With rev-vdW-DF2, we obtain for CHCHCHCHCHCH adsorbed on Al-terminated γ-TiAl(110) a shortest C-Ti distance (adsorbate C, surface Ti) of 2.16 Å, a shortest C-Al distance (adsorbate C, surface Al) of 2.09 Å, a shortest H-Ti distance (adsorbate H, surface Ti) of 1.94 Å, a r_max(C–C), adsorbate-internal bonds of 1.56 Å and a C–H bond length in the adsorbate of 1.16 Å.
With scalar-relativistic MP2, we obtain for the beryllium–copper neutral-atom pair in isolation (lowest state found, referenced to the free atoms) (remark: not checked against measurements) an interatomic potential at 0.35 Å of 656.4 eV, an interatomic potential at 0.4 Å of 469.9 eV, an interatomic potential at 0.45 Å of 346.4 eV, an interatomic potential at 0.5 Å of 258.8 eV, an interatomic potential at 0.6 Å of 145.6 eV and an interatomic potential at 0.7 Å of 82.97 eV.
Calculations on NH3 on Cl/Mo(110) at an Cl precoverage of 8.9 atoms/nm² (supercell area of 1.12 nm²) with optB88-vdW//rev-vdW-DF2 (remark: the same calculation in rev-vdW-DF2 missed its lab check on clean surfaces; the layer rearranges into a higher form than its reference, and a lower one may exist) yield an adsorbate binding energy (negative = attractive) of -0.44 eV and a shift in adsorption energy vs. the clean surface (positive if weaker) of 0.68 eV.
With r2SCAN-D4//ωB97X-D3(BJ), we obtain for the gas-phase dissociative electron attachment e⁻ + Sn(NHMe)(NEtMe) → Sn(NEtMe)⁻ + NHMe (remark: not checked against measurements) a thermochemical threshold at 0 K of 1.93 eV.
Calculations on the reaction N-H* + RuO4 → N-RuO3(OH)* on TiN(111) with NH adsorbed at full coverage in the would-be N positions of the next layer (surface cell area 0.93 nm²) with RPBE//r2SCAN+rVV10 (remark: not checked against measurements; a structure isn't fully relaxed; other bonds change too) yield a ΔE, separated reactants → adsorbed products, annealed surface of -1.79 eV.
With LAK on r2SCAN geometries, we obtain for an O atom (bonded to 3 In and 1 Zn; 3.81 Å from the defect) at an O vacancy holding two H (charge +2; as one H on metal and a hydroxyl; the missing O was bonded to 3 In; nearest metals In at 1.8 Å, In at 2.3 Å, In at 2.3 Å, In at 3.2 Å and In at 3.6 Å) in amorphous In-Ga-Zn oxide (In:Ga:Zn = 10:1:1) (remark: such values missed their lab check; a learned potential made the glass) a ¹⁷O C_Q of 1.75 MHz.
Calculations on a Zr_i center in diamond cubic elemental silicon (charge 0, spin 1, about C3v symmetry, nucleus: Si with 4 Si at 2.31 to 2.35 Å, 4.84 Å from the atom with the most spin, mean of 3 alike) with r2SCAN on HSE06 geometries (remark: the ground state is unsure; not fully relaxed) yield an integrated spin magnetization in the atom's Voronoi volume of 0.013 electrons.
With transition-state theory with Eckart tunneling on PW6B95-D3(BJ)//ωB97X-D3(BJ), we obtain for the gas-phase oxidative addition MoCp2 + H2O → MoHCp2(OH) (remark: the same calculation in ωB97M-V missed its lab check on rates; needs a change of spin, so may be far slower; may be far slower at low pressure) a base-10 logarithm of the bimolecular rate constant in cm³ molecule⁻¹ s⁻¹ for the singlet path at 100 °C in the high-pressure limit of -20.7, a base-10 logarithm of the bimolecular rate constant in cm³ molecule⁻¹ s⁻¹ for the singlet path at 200 °C in the high-pressure limit of -19.4, a base-10 logarithm of the bimolecular rate constant in cm³ molecule⁻¹ s⁻¹ for the singlet path at 300 °C in the high-pressure limit of -18.4 and a base-10 logarithm of the bimolecular rate constant in cm³ molecule⁻¹ s⁻¹ for the singlet path at 400 °C in the high-pressure limit of -17.7.
With CCSD(T)//PBE0-D3(BJ), we obtain for the gas-phase reaction MoHBr5 → MoBr4 + HBr (remark: not checked against measurements) a heat of reaction at 298 K (ΔH, negative if exothermic) of -96.2 kJ mol⁻¹.
Calculations on the reaction Si-CH3 + HF → Si-F + CH4 of one molecule with one Si-CH3 bond in organosilica glass (SiCOH) with equimolar CH3 and Si (model composition Si22C22O33H66) (a single typical 1.84 Å bond between the attacked Si (bound to 3 O, 1 C) and the leaving C (bound to 3 H, 1 Si, angles to the bond 110°, 111°, 112°)) with rev-vdW-DF2 on r2SCAN+rVV10 geometries (remark: barely checked against measurements; the glass is a bond-switching model; probably about 0.2 eV too low, to judge by coupled cluster on molecules) yield an E(TS) − E(free molecule) − E(empty glass) of 1.45 eV and an activation barrier ΔE‡ referenced to the molecule's most stable precursor state at the bond of 1.91 eV.
Calculations on the gas-phase reaction Al(EtCp)Cl2 → Al(EtCp)Cl + Cl with RPBE//PBE0-D3(BJ) (remark: not checked against measurements) yield a ΔH_rxn at 298 K of 425.5 kJ mol⁻¹.
Calculations on the ligand-exchange pathway from BCl3 + AlH(CH3)2 to BHCl2 + Al(CH3)2Cl in the gas phase with transition-state theory with Eckart tunneling on r2SCAN-D4//ωB97X-D3(BJ) (remark: not checked against measurements; in ωB97M-V at 300 °C it's limited by collisions, so only an upper bound; overstated, as the saddle lies below the reactants) yield a log10 rate constant (cm3 molecule-1 s-1, 100 °C, high-P limit) of -9.5, a log10 rate constant (cm3 molecule-1 s-1, 200 °C, high-P limit) of -9.4, a log10 rate constant (cm3 molecule-1 s-1, 300 °C, high-P limit) of -9.4 and a log10 rate constant (cm3 molecule-1 s-1, 400 °C, high-P limit) of -9.3.
Calculations on an isolated pair of neutral H and V atoms (lowest electronic state found, head-on collision, by centre-of-mass energy) with scalar-relativistic ωB97M-V (remark: not checked against measurements) yield a turning-point distance for a collision energy of 1 eV of 1.120 Å, a turning-point distance for a collision energy of 3 eV of 1.030 Å, a turning-point distance for a collision energy of 10 eV of 0.850 Å, a turning-point distance for a collision energy of 30 eV of 0.639 Å, a turning-point distance for a collision energy of 100 eV of 0.4353 Å and a turning-point distance for a collision energy of 300 eV of 0.2803 Å.
With r2SCAN-D4//PBE0-D3(BJ), we obtain for the gas-phase reaction BMe3(NHMe2) → BMe3 + HNMe2 (remark: this method missed its lab check) a BDE at 298 K of 74.2 kJ mol⁻¹.
With ωB97M-V//r2SCAN+rVV10, we obtain for the reaction O-Hf(C5H5)(NMe2)2* + iPrOH → O-Hf(C5H5)(NMe2)(OiPr)* + HNMe2 (co-reactant's ligand exchange; following O-H* + HfCp(NMe2)3 → O-Hf(C5H5)(NMe2)2* + HNMe2; the grafted Hf is bonded to one O of the surface) on hydroxylated α-cristobalite SiO2(101) with 4.9 single silanols per nm² (1.63 nm² supercell) (remark: not checked against measurements; other bonds change too) a reaction energy from separated reactants to separated products of -0.80 eV, a pre-desorption reaction energy, from separated reactants to adsorbed products of -1.34 eV and an E_des (product) of 0.55 eV.
With DFT (PBEsol), we obtain for an In_Co center in hcp cobalt metal (space group No. 194) (remark: the same calculation in RPBE missed its lab check) a lowest principal value of the force dipole tensor (positive when it dilates the crystal) of 12.3 eV, a middle principal value of the elastic dipole tensor P_ij (positive = expands the crystal) of 12.3 eV and a maximum eigenvalue of the elastic dipole tensor P_ij (positive = expansive) of 13.4 eV.
Calculations on an added W atom in a-Ti38B25N37 (largest-void insertion with ionic relaxation, mean of the per-site values) with RPBE on r2SCAN geometries (remark: not checked against measurements; a learned potential made the glass; the glass settled further at some sites) yield a solution energy relative to bulk W of 0.94 eV.
With PBE0-D3(BJ), we obtain for gaseous Hf(NEt2)4 a Hf-L bond length (L bound through N) of 2.042 Å, an IAO charge on the central Hf of 1.33 e and a QTAIM atomic charge q(Hf) at the central atom of 2.45 e.
Calculations on C on Si's site in zinc-blende GeSi (space group F-43m) (ordered model, neutral, 1e20 defects/cm³) with r2SCAN + T-matrix and Boltzmann transport (remark: this method missed its lab check; the real, disordered material conducts heat much less well) yield a 200 K lattice thermal conductivity of 134 W m-1 K-1, a 400 K lattice thermal conductivity of 70.1 W m-1 K-1 and a 600 K lattice thermal conductivity of 48.1 W m-1 K-1.
Calculations on the gas-phase dissociative ionization e⁻ + MoI5 → MoI4⁺ + I + 2 e⁻ with ωB97M-V//ωB97X-D3(BJ) (remark: not checked against measurements) yield a thermochemical threshold at 0 K of 8.58 eV.
With one-shot HSE06 on r2SCAN+rVV10 orbitals and geometries, we obtain for a substrate-free alpha-Al2O3 film (R-3c corundum) with (0001) orientation and 8 layers of cations (indexed to lattice parameters 4.8, 4.8 and 13.0 Å, both faces N-substituted, each with 1 × (2 N for 3 O) per 20 Å² cell) (remark: not checked against measurements; it may have no barrier to the lower form; only metastable) a surface energy (mean of both faces, relative to the crystal and free NH3 and H2O at 0 K) of 7.56 J/m2, an energy relative to the bulk α (corundum, R-3c) phase and free NH3 and H2O at 0 K of 1152.0 meV per cation, an oxygen-to-nitrogen exchange reaction energy of the bare film with NH3, evolving H2O, per 3 O replaced by 2 N (negative when favoured) of 7.089 eV and an ionisation potential shift relative to the clean slab (measured from the bulk valence band maximum, averaged over the two faces) of 1.43 eV.
With r2SCAN+rVV10, we obtain for a free-standing (100) film of 6 cation layers cut from antipolar orthorhombic (Pbca) HfO2 (indexed on a 10.0 × 5.2 × 5.0 Å cell, at -3% biaxial strain, bare) (remark: not checked against measurements; it may have no barrier to the lower form; only metastable) a cation layer 1–2 spacing (surface layer = 1, avg. of both sides) of 2.637 Å, a cation layer 2–3 spacing (surface layer = 1, avg. of both sides) of 2.732 Å and a cation layer 3–4 spacing (surface layer = 1, avg. of both sides) of 2.384 Å.
With a collision-limit estimate on ωB97M(2)//PBE0-D3(BJ), we obtain for the gas-phase reaction In(OEt) → In + OEt (remark: not checked against measurements; spin-orbit coupling is treated only roughly) a log10 of an upper bound on the high-pressure rate constant in s⁻¹ at 200 °C of -20.8, a log10 of an upper bound on the high-pressure rate constant in s⁻¹ at 300 °C of -14.2 and a log10 of an upper bound on the high-pressure rate constant in s⁻¹ at 400 °C of -9.6.
Calculations on RP-structured Ba2ZrO4 ((001) epilayer with 0% biaxial strain, sp. gr. P42/ncm) with DFT-LDA (remark: not checked against measurements; functionals give different space groups) yield a strain energy referenced to the fully relaxed, stress-free cell of 0.0 meV per formula unit and a ½(σ_11 + σ_22) in the film plane (positive when tensile) of 0.0 GPa.
Calculations on the gas-phase reaction W(CO)5(thf) → W(CO)4(thf) + CO (thf: tetrahydrofuran) with PBE0-D3(BJ) (remark: this method missed its lab check) yield a BDE at 298 K of 169.6 kJ mol⁻¹ and an entropy of reaction at 298 K and 1 bar of 148 J/(mol K).
Calculations on a shorted capacitor of polar (Pca21) Hf0.5Zr0.5O2 (111) between Ru(0001) electrodes (6 cation planes thick, ordered alloy, hcp Ru strained to fit the film, abrupt single-domain model, polarization counted from cubic fluorite, with 1/2 O removed for each outermost cation at its top interface, polarized toward the top interface) with LDA on r2SCAN+rVV10 geometries (remark: not checked against measurements; includes any change in the interface's reconstruction) yield an uncorrected oxygen removal energy at the stoichiometric interface with respect to O2 at 0 K of 3.95 eV per O removed.
With optB88-vdW//rev-vdW-DF2, we obtain for HfP2 (space group Pnma) (remark: not checked against measurements) a formation energy (from solid Hf and black phosphorus) of -0.94 eV per atom.
With PBE0-D3(BJ)//ωB97X-D3(BJ), we obtain for the reaction SnFCl(g) + e⁻ → SnF⁻(g) + Cl(g) (remark: not checked against measurements) a thermochemical threshold at 0 K of 2.87 eV.
Calculations on one W atom on substrate-free monolayer 1H-MoS2 with a Mo-centred vacancy complex that includes all six S neighbours, three from each face (at the relaxed adatom position) with r2SCAN+rVV10 (remark: this method missed its lab check) yield a perpendicular distance from the mid-plane of the sheet of 0.36 Å.
With rev-vdW-DF2, we obtain for subsurface O interstitial at the Si-terminated CoSi2(111) surface (2.0 × 10¹⁴ O atoms/cm², most stable position in the 2.58–5.16 Å depth range) a lowest of the three O normal-mode frequencies in a rigid host of 231 cm⁻¹, an O local vibrational mode (LVM) frequency, middle of three, host frozen of 655 cm⁻¹ and a vibrational wavenumber of O in the frozen host (highest of its three modes) of 710 cm⁻¹.
With r2SCAN meta-GGA, we obtain for an In atom (bonded to 4 O; 3.71 Å from the defect) at an O vacancy (charge +2; the missing O was bonded to 1 In, 2 Ga and 1 Zn; nearest metals Ga at 2.1 Å, In at 2.2 Å, Ga at 2.3 Å, Zn at 2.4 Å and Ga at 3.6 Å) in amorphous InGaZnO4 cooled from the melt at 270 K/ps (remark: such values missed their lab check, which had only other elements; a learned potential made the glass) a C_Q (e²qQ/h) of ¹¹⁵In of 213 MHz and a quadrupolar asymmetry of 0.63.
Calculations on B/Y co-doped zinc-blende AlN (16.7% B and 16.7% Y, as fractions of cation sites) (zero pressure, one Al32B8Y8N48 SQS) with r2SCAN+rVV10 (remark: not checked against measurements) yield an a-axis lattice constant of 4.420 Å.